Simulation summary

* Ca8In3 (space group P-1): r²SCAN+rVV10 volume 32.9 Å³/atom
* BaPt2SnSb (space group P21/m): DFT-r2SCAN volume 24.2 Å³/atom